B incorporated on the Si sublattice (BSi) in α-quartz silica (No. 154) (charge 0, spin 1/2, about C1 symmetry, nucleus: B with 3 O at 1.37 Å, part of the defect, 2.39 Å from the atom with the most spin) was studied in r2SCAN on HSE06 geometries, where its ¹¹B quadrupolar coupling constant C_Q equals 3.37 MHz and its spin density integrated over the atom's Voronoi cell equals -0.003 electrons. Within r2SCAN+rVV10, AlN (wurtzite), La content 8.33% of cation sites (-3% biaxially strained (0001) film, disorder represented by a single Al44La4N48 SQS, concerted polarization flip through the flat-layered hexagonal structure) is found to have a mean distance moved by the anions relative to the cations of 1.302 Å and a Z* of an anion averaged over its travel of -2.90 e. As on C's site next to N on C's site in C (Fd-3m) (in its lowest form at each charge) was studied in DFT-HSE06, where its (+/0) thermodynamic transition level above the valence band edge equals 2.91 eV, its pressure derivative of the (+1/0) level position above the valence-band maximum equals 0 meV/GPa and its d[E_C − ε(+1/0)]/dP equals 6 meV/GPa. a single Mo adatom at an A step (with a square microfacet) of Cu(111) was studied in transition-state theory on r2SCAN+rVV10 (remark: this method missed its lab check on barriers; the adatom is metastable, as it's lower once it enters or rearranges the surface), where its hopping rate per path for step descent at 25 °C equals 29 s⁻¹, its hopping rate per path for step descent at 100 °C equals 4100 s⁻¹, its hopping rate per path for step descent at 250 °C equals 1.1e+06 s⁻¹ and its hopping rate per path for step descent at 400 °C equals 2.6e+07 s⁻¹. Butylphosphonic acid adsorbed on amorphous HfO2 with 6.7 OH per nm² (1.19 nm² cell) was studied in optB88-vdW//r2SCAN+rVV10 (remark: not checked against measurements; one patch of a glass that a learned potential made), where its molecular ΔE_ads (negative for binding) equals -2.15 eV. Within HSE06 (relaxed in HSE06), F_i in amorphous Ga2O3 (fluoride site in the -1 state, F bound to 2 Ga (1.89, 2.07 Å), E_F at the CB edge, ref. ½F2) (remark: a learned potential made the glass; not checked against measurements; one site in one model) is found to have a formation energy in charge state -1 of -3.65 eV. Within DFT-r2SCAN, B20 PtAl (P213) (r2SCAN structure) is found to have an average Fermi velocity of 6.30 ×10⁵ m/s. Within scalar-relativistic CCSD(T), the isolated neutral Co–As diatomic system (lowest-lying state found, unrestricted orbitals) (remark: unlike r2SCAN's) is found to have a twice the total spin projection (2S_z) at 1.2 Å of 0.00, a twice the total spin projection (2S_z) at 1.6 Å of 0.00, a twice the total spin projection (2S_z) at 1.8 Å of 0.00 and a twice the total spin projection (2S_z) at 2 Å of 2.